First-principles data

Compound	Space group	Method	⟨d_NN⟩ (Zr site, 3-fold coordination) [angstrom]
CTaZr	P2_1/m, #11	r2SCAN	2.308